DFT results

Task: estimate the HSE06 with spin–orbit coupling result for Ag2BeSnTe4 (space group I-42m).
Answer: hole effective mass mp* 0.19 m_e, minimum hole effective mass over all directions 0.14 m_e, largest principal hole effective mass 0.49 m_e, m*_DOS,h 0.15 m_e and Nv at room temperature 1.4e+18 cm^-3

Q: What does r2SCAN give for CrAs2F (space group P-1)?
A: The ρλ along the worst axis is 77.4 ×10⁻¹⁶ Ω m².

Q: What does r2SCAN give for ZnO(000-1) with a LuB2 overlayer?
A: The areal energy density of the interface is -5.05 J m⁻².

Task: estimate the r2SCAN+U result for tavorite V(PO4)F.
Answer: V root mean square displacement (1D RMSD) at 0 K 0.038 Å, P root mean square displacement (1D RMSD) at 0 K 0.040 Å, O root mean square displacement (1D RMSD) at 0 K 0.057 Å and F root mean square displacement (1D RMSD) at 0 K 0.060 Å

Q: What does r2SCAN with HSE06 band edges give for Zr vacancy in BaZrN2 (space group P4/nmm)?
A: The number of unpaired electrons (q = 0) is 2.

Q: What does HSE06 with spin–orbit coupling give for conduction electrons in Zn5Se4S (space group P3m1)?
A: The thermoelectric power at room temperature and a carrier density of 1e+18 cm⁻³ is -256 μV K⁻¹, the thermoelectric power at room temperature and a carrier density of 1e+19 cm⁻³ is -93 μV K⁻¹ and the thermoelectric power at room temperature and a carrier density of 1e+20 cm⁻³ is -26 μV K⁻¹.

Task: estimate the r2SCAN result for Cu2FeSn3S8 (space group R-3m).
Answer: average net Bader charge per Cu atom 0.60 e, average net Bader charge per Fe atom 1.18 e, average net Bader charge per Sn atom 1.64 e and average net Bader charge per S atom -0.91 e

Q: What does r2SCAN with HSE06 band edges give for the N_i defect in Y5ScN6 (space group C2/m) (in the growth that favours it most) (remark: further charges may be stable)?
A: The defect formation energy ΔHD,q (q = +3, EF = EV) is 1.82 eV.

Task: estimate the r2SCAN result for a Cr3Mo/amorphous SiO2 stack (remark: a learned potential made the glass).
Answer: work of separation with slabs frozen at the interface geometry 1.409 J m⁻²

Q: What does r2SCAN give for Cu3Ga (space group I4/mmm)?
A: The lowest plasmon excitation energy is 15.31 eV and the hyperbolic window width is 0.00 eV.

Task: estimate the r2SCAN result for 193Ir Mössbauer spectroscopy of CaIr4As12 (space group Im-3).
Answer: QS(Ir) -0.13 mm/s, EFG tensor eigenvalue Vzz for Ir -0.81 ×10²¹ V/m² and EFG asymmetry parameter η at the Ir site 0.00

Q: What does r2SCAN give for β-SnWO4?
A: The Sn root mean square displacement (1D RMSD) at 298 K is 0.114 Å, the W root mean square displacement (1D RMSD) at 298 K is 0.103 Å and the O root mean square displacement (1D RMSD) at 298 K is 0.155 Å.

Q: What does r2SCAN give for ScPuNSe2 (space group P4/nmm)?
A: The magnetic moment per atom is 0.77 μ_B/atom.

Q: What does r2SCAN+rVV10 and r2SCAN give for KLaGeSe4 (space group P21)?
A: The polaron-renormalized hole effective mass is 1.3 m_e.

Task: estimate the r2SCAN with spin–orbit coupling result for Fe4CoB2P (space group I4/mcm).
Answer: MCA constant 0.41 MJ/m³, magneto-crystalline anisotropy energy E_MCA 0.039 meV per magnetic atom, anisotropy field 0.71 T, hardness parameter κ 0.50 and theoretical maximum energy product 413 kJ/m³

Task: estimate the r2SCAN with HSE06 band edges result for the O_N defect in InAlN2 (space group Pna2_1) (site 4a at 0.06 0.6 0.35, in equilibrium with the phases into which the crystal would decompose).
Answer: defect formation energy with EF halfway between the VBM and CBM -0.25 eV

Q: What does r2SCAN+D4 give for MgCu2 Laves phase?
A: The modulus of elasticity in shear (isotropic) is 42.6 GPa, the isotropic Young's modulus is 113 GPa, the Poisson's ratio (polycrystalline average) is 0.325, the C11 is 152 GPa, the C12 is 85.3 GPa and the C13 is 85.3 GPa.
Experimentally, it has a shear modulus of 36 GPa (Voigt average from measured stiffnesses), a C11 of 123 GPa and a C12 of 71.7 GPa.

Task: estimate the r2SCAN result for CrIrO4 (space group Cmmm).
Answer: spin-wave stiffness constant D 487 meV Å² and A_exch 4.6 pJ/m

Task: estimate the r2SCAN+rVV10 with HSE06 band edges result for the Mn_Sc defect in Sc2TeSe2 (space group Immm) (in the growth that favours it most).
Answer: defect formation energy ΔHD,q (q = +1, EF = EV) 1.25 eV, defect formation energy ΔHD,q (q = 0, EF = EV) 0.99 eV and defect formation energy ΔHD,q (q = -1, EF = EV) 1.22 eV

Q: What does r2SCAN with spin–orbit coupling give for D019 Fe3Ga?
A: The MCA constant is -0.82 MJ/m³ and the magneto-crystalline anisotropy energy E_MCA is -0.083 meV per magnetic atom.

Q: What does HSE06 give for Rb3CuHg2Cl9 (space group P-3m1)?
A: The maximum absolute site-projected moment within Cu spheres is 0.66 μB.

Task: estimate the r2SCAN result for Li2AcPuF8 (space group I-4).
Answer: calculated Eg (with SOC) 0.85 eV

Task: estimate the r2SCAN+U result for CsV(SO4)2 (space group P-3) (at 600 K).
Answer: median phonon lifetime (heat-carrying modes, minimum-κ direction) 2.0 ps

Q: What does r2SCAN with spin–orbit coupling give for p-type conduction in CaMgGeO4 (space group Pnma)?
A: The maximum S²σ/τ at room temperature is 13 ×10¹⁰ W/(m K² s), the maximum S²σ/τ at 600 K is 18 ×10¹⁰ W/(m K² s) and the maximum S²σ/τ at 900 K is 19 ×10¹⁰ W/(m K² s).